Cs₂AgCuBr₆ (I4/mmm, #139)
functional: DFT (PBEsol)
single-crystal elastic constant C13: 4.64 GPa
single-crystal elastic constant C33: 21.22 GPa
single-crystal elastic constant C44: 8.24 GPa
Poisson's ratio νH in the Hill approximation: 0.268

Fe₁₃CoIr₂ (P4/mmm, #123)
functional: DFT (PBEsol)
single-crystal elastic constant C13: 162.1 GPa
single-crystal elastic constant C33: 273.3 GPa
single-crystal elastic constant C44: 127.9 GPa
highest Γ-point phonon frequency of the simulation cell: 326.3 cm⁻¹
largest atomic spin magnetic moment: 2.543 μ_B
energy of mixing ΔE_mix (reference states: Fe₁₃Ir₃ and Fe₁₃Co₃, both in space group P4/mmm): -1.123 meV per atom